First-principles data

* (110) MoSi2-type Ti2Zn surface, t_film = 4.3 Å: RPBE work function φ 3.12 eV
* Mg5Cd (C2/m, monoclinic): DFT-PBE volume per atom 22.3 Å³/atom
* WMoSi4, (010) surface slab, t_film ≈ 8 Å, surface ∥ parent {001}_tet, As replacing the outermost Si: DFT-PBEsol mean distance to the closest neighbouring atom 2.616 Å, vertical distance between the top and bottom atoms 6.765 Å, minimum distance d_min from a substitution site to any atom in the rest of the slab 2.688 Å
* AlSb (Cmc2_1, orthorhombic), neutral Al_Sb, biaxial ε∥ = -1% on (10-10), 32 atoms/cell: DFT-PBE average nearest-neighbor outward relaxation at the defect site -0.095 Å, maximum host-atom displacement Δr_max 0.134 Å
* (11-20) Mg2STe surface (P3m1, trigonal), t_film = 10.7 Å: DFT (LDA) electron affinity 3.29 eV
* Al2InB3SbAs5 (Cm, monoclinic): PET-OMat-S (machine-learned potential) VRH shear modulus G 47.12 GPa, Young's modulus E in the Hill approximation 117.0 GPa, Γ-point frequency of the computational cell's topmost phonon branch 596.9 cm-1, alloy formation enthalpy from the Cm parent compounds Al2InB3Sb6 and Al2InB3As6 -37.05 meV per atom, Voigt-Reuss-Hill Poisson ratio ν_VRH 0.241, theoretical Vickers hardness (Hv, empirical model) 7.115 GPa
* CoNiSi4 (P4/mmm, tetragonal): DFT-PBEsol a-axis lattice constant 3.776 Å, unit-cell parameter c 5.324 Å
* (11-20) AlB2-type TiB2 surface, t_film = 6.0 Å: DFT-PBEsol surface energy 4.39 J/m²
* GeSb2S4 (R3m), neutral O interstitial, 28-atom cell, from the pure elements: DFT-r2SCAN (remark: doubtful: it includes the strain energy of another functional's geometry) defect formation energy -1.43 eV
* SrCaTiSnO6 (Pmmm, orthorhombic): DFT-r2SCAN avg. distance from Ca to its 12 NNs 2.797 Å
* HfSnMoS6, Sb_Sn in a sheet, 1/4 substitution: DFT-r2SCAN (remark: doubtful: the moment doesn't fit the electron count, so bands are partly filled on this k-mesh) calculated maximum gap around the Fermi energy 0.432 eV, calculated E_LUMO − E_HOMO 0.000 eV
* (100) SrNi2Ge2 surface (I4/mmm, tetragonal), t_film = 6.3 Å: DFT-PBEsol (remark: doubtful: it includes the strain energy of another functional's geometry) surface energy 1.17 J/m²
* (010) NbWMo2 surface (Cmm2, orthorhombic), t_film = 4.5 Å: r²SCAN+rVV10 surface energy 3.20 J/m²
* BiSbSeTe2 (R3m, rhombohedral), Pb_Sb, 1/7 substitution: PBE+D3(BJ) a-axis lattice constant 4.238 Å, unit-cell parameter c 29.54 Å, average distance from the dopant site to its 6 nearest neighbors 3.100 Å, relative variation of the volume per atom 0.309 %
* InNbP2Br2 (Pm, monoclinic): SevenNet-0+D3(BJ) (machine-learned potential) volume per atom 24.0 Å³/atom
* (100) Sr2HfTiO6 surface (I4/m, tetragonal), t_film = 5.6 Å: DFT-PBE VBM depth below vacuum 5.03 eV